Compound	Case	Functional	Remark	Reaction energy of the ligand's uptake [eV]
amorphous GaF3	reaction Ga(CH3)2* + F* + CH4(g) → Ga(CH3)3* + HF(g) at a top Ga atom (originally bonded to 5 F), 1.39 nm² cell	RPBE//r²SCAN+rVV10	not checked against measurements; a state may be metastable; one site of one small amorphous model	0.88
α-AlF<sub>3</sub>(01-12) at its fivefold-coordinated site	reaction Al* + F* + Ga(NMe2)3(g) → Al(NMe2)* + GaF(NMe2)2(g) at a top Al atom (originally bonded to 5 F), 1.92 nm² surface cell	HSE06-D3(BJ)//r²SCAN+rVV10	not checked against measurements; a state may be metastable	0.54
fluorinated monoclinic HfO2(-111), with 18.3 F per nm²	reaction Hf* + F* + Hdmae(g) → Hf(dmae)* + HF(g) (dmae = 2-dimethylaminoethoxide) at a top Hf atom (originally bonded to already come out onto the surface, 6.3 Å from its site, and has 6 F), in a rebuilt form of the surface, 1.31 nm² cell	HSE06-D3(BJ)//r²SCAN+rVV10	not checked against measurements; the surface has many rebuilt forms, and lower ones may exist; the surface is metastable, as it has a lower form	-0.71
fluorinated α-Al<sub>2</sub>O<sub>3</sub>(0001), θ(F) = 10.2 nm⁻²	reaction Al(CH3)* + F* + Al(CH3)3(g) → Al(CH3)2* + AlF(CH3)2(g) at a top Al atom (originally bonded to 3 F and 3 O), on a reconstructed surface, cell area 1.37 nm²	rev-vdW-DF2//r²SCAN+rVV10	not checked against measurements; a state may be metastable; the starting site has a lower form; the surface has many rebuilt forms, and lower ones may exist	0.95
clean (110) facet of rutile-structured SnO<sub>2</sub>	reaction Sn* + Hhfac(g) → Sn(hfac)* + H* (on O) at a top Sn atom (originally bonded to 5 O), 1.29 nm² surface cell	RPBE//r²SCAN+rVV10	not checked against measurements; sensitive to the slab's thickness	-0.92
amorphous HfF4	reaction Hf(acac)* + F* + Sn(acac)2(g) → Hf(acac)2* + SnF(acac)(g) at a top Hf atom (originally bonded to 6 F), 1.39 nm² cell	HSE06-D3(BJ)//r²SCAN+rVV10	not checked against measurements; a state may be metastable; one site of one small amorphous model	-0.45
adsorbate-free β-Ga<sub>2</sub>O<sub>3</sub>(010)	reaction Ga* + CF3COOH(g) → Ga(CF3COO)* + H* (on O) at a top Ga atom (originally bonded to 3 O), 1.37 nm² surface cell	r²SCAN+rVV10	not checked against measurements; the surface is metastable, as it has a lower form	-3.49
β-ZrF<sub>4</sub> (-111) surface	reaction Zr(CH3)3* + F* + Al(CH3)3(g) → Zr(CH3)4* + AlF(CH3)2(g) at a top Zr atom (originally bonded to 6 F), 1.80 nm² surface cell	rev-vdW-DF2//r²SCAN+rVV10	not checked against measurements	1.29
(110) ZnF<sub>2</sub> with one additional ZnF<sub>2</sub> unit	reaction Zn(CH3)* + F* + CH4(g) → Zn(CH3)2* + HF(g) at the added Zn atom (originally bonded to 5 F), 1.65 nm² surface cell	HSE06-D3(BJ)//r²SCAN+rVV10	not checked against measurements; a state may be metastable	1.86
HfF4(100)	reaction Hf(HCOO)* + F* + HCOOH(g) → Hf(HCOO)2* + HF(g) at a top Hf atom (originally bonded to 6 F), 1.52 nm² cell	ωB97M-V//r²SCAN+rVV10	not checked against measurements	-0.32
fluorinated (-111) surface of monoclinic ZrO<sub>2</sub> with 18.0 F atoms per nm²	reaction Zr* + CO(g) → Zr(CO)* at a top Zr atom (originally bonded to already come out onto the surface, 6.4 Å from its site, and has 6 F), on a reconstructed surface, cell area 1.33 nm²	ωB97M-V//r²SCAN+rVV10	not checked against measurements; a state may be metastable; the surface has many rebuilt forms, and lower ones may exist; the surface is metastable, as it has a lower form	-0.57
clean bixbyite In<sub>2</sub>O<sub>3</sub>(111)	reaction InCl3(PEt3)* + PEt3(g) → InCl3(PEt3)2* at a top In atom (originally bonded to 5 O), 1.78 nm² surface cell	r²SCAN+rVV10	not checked against measurements; a state may be metastable	-0.98
CuCl<sub>2</sub>(001) surface	reaction Cu* + Cl* + CH4(g) → Cu(CH3)* + HCl(g) at a top Cu atom (originally bonded to 4 Cl), 1.67 nm² surface cell	rev-vdW-DF2//r²SCAN+rVV10	not checked against measurements; a lower magnetic state may exist; a state may be metastable; an electron also moves, which the equation doesn't show; its electronic state is in doubt	1.19
NiCl2(10-14)	reaction Ni* + TMEDA(g) → Ni(TMEDA)* (TMEDA = tetramethylethylenediamine) at a top Ni atom (originally bonded to 5 Cl), 1.44 nm² cell	rev-vdW-DF2//r²SCAN+rVV10	not checked against measurements	-1.66
amorphous AlOF	reaction Al(C2H5)2* + F* + C2H6(g) → Al(C2H5)3* + HF(g) at a top Al atom (originally bonded to 4 F and 2 O), in a rebuilt form of the surface, 1.39 nm² cell	rev-vdW-DF2//r²SCAN+rVV10	not checked against measurements; a state may be metastable; one site of one small amorphous model	3.94
MgF<sub>2</sub>(110) surface	reaction Mg* + F* + SiI4(g) → MgI* + SiFI3(g) at a top Mg atom (originally bonded to 5 F), 1.58 nm² surface cell	RPBE//r²SCAN+rVV10	not checked against measurements	0.35
GaN(0001), with three F for every four top Ga atoms	reaction GaCl* + F* + SiCl4(g) → GaCl2* + SiFCl3(g) at a top Ga atom (originally bonded to 3 N and 3 F), 1.40 nm² surface cell	RPBE//r²SCAN+rVV10	not checked against measurements; the polar slab has an unscreened field	-0.65
ScF<sub>3</sub>(100) slab at its fivefold-coordinated site	reaction Sc(OCH3)2* + F* + CH3OH(g) → Sc(OCH3)3* + HF(g) at a top Sc atom (originally bonded to 5 F), 1.62 nm² surface cell	rev-vdW-DF2//r²SCAN+rVV10	not checked against measurements; a state may be metastable	0.83
fluorinated (-111) surface of monoclinic ZrO<sub>2</sub> with 18.0 F atoms per nm²	reaction Zr(CH3)2* + F* + CH4(g) → Zr(CH3)3* + HF(g) at a top Zr atom (originally bonded to already come out onto the surface, 6.4 Å from its site, and has 6 F), on a reconstructed surface, cell area 1.33 nm²	ωB97M-V//r²SCAN+rVV10	not checked against measurements; includes a rearrangement of the surface; the surface has many rebuilt forms, and lower ones may exist; the surface is metastable, as it has a lower form	2.65
fluorinated wurtzite ZnO(10-10) with 11.9 F/nm²	reaction Zn* + F* + C2H6(g) → Zn(C2H5)* + HF(g) at a top Zn atom (originally bonded to 4 F and 1 O), 1.34 nm² surface cell	r²SCAN+rVV10	not checked against measurements; the surface is metastable, as it has a lower form	1.61
LaF<sub>3</sub>(0001) surface	reaction La* + NH3(g) → La(NH3)* at a top La atom (originally bonded to 9 F), 1.33 nm² surface cell	RPBE//r²SCAN+rVV10	not checked against measurements	-0.44
clean hexagonal La<sub>2</sub>O<sub>3</sub>(0001) surface	reaction LaCl3(PMe3)* + PMe3(g) → LaCl3(PMe3)2* at a top La atom (originally bonded to 6 O), 1.20 nm² surface cell	ωB97M-V//r²SCAN+rVV10	not checked against measurements; a state may be metastable; the last uptake includes an O atom's return to its site	-0.51
NiF<sub>2</sub>(110) surface	reaction Ni* + F* + SiCl4(g) → NiCl* + SiFCl3(g) at a top Ni atom (originally bonded to 5 F), 1.20 nm² surface cell	r²SCAN+rVV10	not checked against measurements; a state may be metastable	-0.54
LiF(100)	reaction Li* + F* + Ga(NMe2)3(g) → Li(NMe2)* + GaF(NMe2)2(g) at a top Li atom (originally bonded to 5 F), 1.18 nm² cell	HSE06-D3(BJ)//r²SCAN+rVV10	not checked against measurements	2.10